formula & symmetry & system & method & remark & result \\
\hline
Ag$_2$GeTeS$_2$ & No. 44 & F substituting for Te (FTe) & HSE & - & (0/+1) level relative to the valence band maximum 0.47 eV; (0/+1) level's depth below the conduction band minimum 0.52 eV; (-1/0) level relative to the valence band maximum 0.60 eV; (-1/0) level's depth below the conduction band minimum 0.38 eV \\
Ca$_2$Ge$_3$O$_8$ & No. 12 & O self-interstitial (O$_{\mathrm{i}}$) & r2SCAN with HSE06 band edges & - & (+1/+2) level relative to the valence band maximum 0.77 eV \\
double perovskite Sr$_2$InTaO$_6$ & - & Sr-site vacancy (VSr) & r2SCAN with HSE06 band edges & - & (+1/+2) level relative to the valence band maximum 0.67 eV \\
Rb$_2$Pd$_3$Se$_4$ & No. 70 & As substituting for Se (AsSe) & DD-RSH-CAM & - & (-1/0) level relative to the valence band maximum 0.85 eV; (-1/0) level's depth below the conduction band minimum 1.21 eV \\
monoclinic RbTaO3 & C2/m & Hf on Ta's site, site 4h at 0 0.19 0.5 & r2SCAN with HSE06 band edges & - & (-1/0) level relative to the valence band maximum 1.17 eV; (-1/0) level's depth below the conduction band minimum 3.96 eV \\
MgCuP & Pnma & Si on P's site & HSE & - & (-1/0) level relative to the valence band maximum 0.01 eV; (-1/0) level's depth below the conduction band minimum 0.48 eV \\
3R-MoS$_2$ & No. 160 & antisite S on the Mo sublattice (SMo) & HSE & further charges may be stable & (-1/0) level relative to the valence band maximum 0.67 eV; (-1/0) level's depth below the conduction band minimum 0.61 eV \\
Ba$_4$TiN$_4$ & No. 2 & Si substituting for N (SiN), 2i site at (0.08, 0.64, 0.14) & r2SCAN with HSE06 band edges & - & (-1/0) level relative to the valence band maximum 0.85 eV; (-1/0) level's depth below the conduction band minimum 0.82 eV \\
GeNb$_2$O$_6$ & No. 9 & W substituting for Nb (WNb), site 4a: 0.33 0.26 0.02 & r2SCAN with HSE06 band edges & further charges may be stable & (0/+1) level relative to the valence band maximum 2.09 eV; (0/+1) level's depth below the conduction band minimum 0.60 eV \\
scheelite-type YVO$_4$ & No. 88 & vanadium self-interstitial & DD-RSH-CAM & - & (0/+2) level relative to the valence band maximum 2.64 eV; (0/+2) level's depth below the conduction band minimum 3.07 eV; (-1/0) level's depth below the conduction band minimum 0.95 eV \\
Si$_2$ON$_2$ & No. 36 & Cl substituting for O (ClO) & r2SCAN with HSE06 band edges & further charges may be stable & (-1/+1) level relative to the valence band maximum 4.08 eV; (-1/+1) level's depth below the conduction band minimum 2.53 eV \\
Bi$_2$Se$_2$S & No. 160 & antisite S on the Bi sublattice (SBi), site 3a: 0 0 0.2 & HSE & - & (-1/+1) level relative to the valence band maximum 0.58 eV; (-1/+1) level's depth below the conduction band minimum 0.53 eV \\
CuAu-ordered CuInS$_2$ & - & vanadium substituting for Cu & HSE & further charges may be stable & (+1/+2) level relative to the valence band maximum 0.23 eV; (+1/+2) level's depth below the conduction band minimum 1.00 eV \\
boron subarsenide (B$_6$As) & - & B-site vacancy (VB), 18h site at (0.1, 0.9, 0.38) & HSE & further charges may be stable & (+1/+2) level relative to the valence band maximum 0.00 eV; (+1/+2) level's depth below the conduction band minimum 3.40 eV; (0/+1) level relative to the valence band maximum 1.33 eV; (0/+1) level's depth below the conduction band minimum 2.07 eV; (-1/0) level relative to the valence band maximum 1.96 eV; (-1/0) level's depth below the conduction band minimum 1.44 eV \\
rhombohedral LaAlO3 & R-3c & N on O's site next to N on O's site & HSE & - & (+3/+4) level relative to the valence band maximum 1.10 eV; (+3/+4) level's depth below the conduction band minimum 4.36 eV; (+2/+3) level relative to the valence band maximum 1.74 eV; (+2/+3) level's depth below the conduction band minimum 3.72 eV; (+1/+2) level relative to the valence band maximum 2.29 eV; (+1/+2) level's depth below the conduction band minimum 3.17 eV \\
MnP$_4$ & No. 9 & As substituting for P (AsP), site 4a: 0.2 0.25 0.44 & r2SCAN with HSE06 band edges & - & (-2/-1) level relative to the valence band maximum 1.44 eV; (-2/-1) level's depth below the conduction band minimum 0.28 eV \\
Ba$_2$NH & No. 166 & Ba self-interstitial (Ba$_{\mathrm{i}}$) & r2SCAN with HSE06 band edges & - & (+1/+2) level relative to the valence band maximum 1.46 eV; (+1/+2) level's depth below the conduction band minimum 0.53 eV; (0/+1) level relative to the valence band maximum 1.65 eV; (0/+1) level's depth below the conduction band minimum 0.33 eV \\
a-Zr$_{18.18}$Al$_{18.18}$O$_{63.64}$ (at.%) & - & Cr substituting for Al (CrAl), averaged over sites & HSE & this method failed its lab check; a learned potential made the glass; the carrier often lies away from the defect & (+2/+3) level relative to the valence band maximum 0.85 eV; (+2/+3) level's depth below the conduction band minimum 4.42 eV; (+1/+3) level relative to the valence band maximum 0.91 eV; (+1/+3) level's depth below the conduction band minimum 4.36 eV \\
BaGaSnH & No. 156 & Sn-site vacancy (VSn) & HSE & - & (0/+1) level relative to the valence band maximum 0.02 eV; (0/+1) level's depth below the conduction band minimum 0.80 eV; (-1/0) level relative to the valence band maximum 0.40 eV; (-1/0) level's depth below the conduction band minimum 0.42 eV; (-2/-1) level relative to the valence band maximum 0.51 eV; (-2/-1) level's depth below the conduction band minimum 0.31 eV \\
orthorhombic Ca$_2$Si & No. 62 & Si-site vacancy (VSi) & HSE & further charges may be stable & (+1/+2) level relative to the valence band maximum 0.50 eV; (+1/+2) level's depth below the conduction band minimum 0.21 eV \\
SbSiTe3 & R-3 & Br on Te's site & HSE & further charges may be stable & (-1/+1) level relative to the valence band maximum 0.77 eV; (-1/+1) level's depth below the conduction band minimum 0.15 eV \\
Rb2TbYO4 & P-3m1 & V on Y's site & r2SCAN with HSE06 band edges & 4f levels left out & (+1/+2) level relative to the valence band maximum 2.24 eV; (+1/+2) level's depth below the conduction band minimum 3.07 eV; (0/+1) level relative to the valence band maximum 2.82 eV; (0/+1) level's depth below the conduction band minimum 2.48 eV; (-1/0) level relative to the valence band maximum 3.91 eV; (-1/0) level's depth below the conduction band minimum 1.39 eV \\
Y$_3$ScO$_6$ & No. 36 & Y self-interstitial (Y$_{\mathrm{i}}$) & r2SCAN with HSE06 band edges & further charges may be stable & (+2/+3) level relative to the valence band maximum 3.67 eV; (+2/+3) level's depth below the conduction band minimum 1.72 eV; (+1/+2) level's depth below the conduction band minimum 0.92 eV \\
Mg3HgO4 & Cmmm & Gd on Hg's site & r2SCAN with HSE06 band edges & further charges may be stable; 4f levels left out & (0/+1) level relative to the valence band maximum 2.14 eV; (0/+1) level's depth below the conduction band minimum 0.01 eV \\
Na$_3$Cd$_2$AsO$_6$ & No. 12 & vanadium substituting for Cd & r2SCAN with HSE06 band edges & - & (+2/+3) level relative to the valence band maximum 0.64 eV \\
ordered AlSb$_{0.75}$As$_{0.25}$ & No. 215 & Al-site vacancy (VAl) & r2SCAN+rVV10 with HSE06 band edges & - & (-2/-1) level relative to the valence band maximum 0.82 eV; (-2/-1) level's depth below the conduction band minimum 0.60 eV; (-3/-2) level relative to the valence band maximum 1.26 eV; (-3/-2) level's depth below the conduction band minimum 0.15 eV \\
Cu$_4$SiP$_8$ & No. 88 & O substituting for P (OP), 16f site, fractional coordinates 0.09, 0.14, 0.37 & HSE & - & (-1/+1) level relative to the valence band maximum 0.95 eV; (-1/+1) level's depth below the conduction band minimum 0.97 eV \\
Ca$_2$Al$_2$Hf$_2$O$_9$ & No. 60 & Nb substituting for Hf (NbHf) & r2SCAN with HSE06 band edges & - & (0/+1) level relative to the valence band maximum 4.43 eV; (0/+1) level's depth below the conduction band minimum 2.41 eV; (-1/0) level relative to the valence band maximum 5.32 eV; (-1/0) level's depth below the conduction band minimum 1.52 eV; (-2/-1) level relative to the valence band maximum 6.08 eV; (-2/-1) level's depth below the conduction band minimum 0.76 eV \\
TlTaS$_3$ & No. 62 & antisite S on the Tl sublattice (STl) & HSE & further charges may be stable & (+1/+3) level relative to the valence band maximum 0.47 eV; (+1/+3) level's depth below the conduction band minimum 0.62 eV \\
TlAgTe & No. 62 & antisite Te on the Tl sublattice (TeTl) & HSE & further charges may be stable & (-1/+1) level relative to the valence band maximum 0.20 eV; (-1/+1) level's depth below the conduction band minimum 0.88 eV \\
rocksalt PbTe & - & antisite Te on the Pb sublattice (TePb) & DD-RSH-CAM & further charges may be stable & (+1/+2) level relative to the valence band maximum 0.38 eV; (+1/+2) level's depth below the conduction band minimum 0.55 eV; (-2/+1) level relative to the valence band maximum 0.43 eV; (-2/+1) level's depth below the conduction band minimum 0.50 eV \\
Y$_2$WO$_6$ & No. 19 & C substituting for O (CO), site 4a: 0.18 0.64 0.82 & r2SCAN with HSE06 band edges & - & (0/+3) level relative to the valence band maximum 2.98 eV; (0/+3) level's depth below the conduction band minimum 2.01 eV \\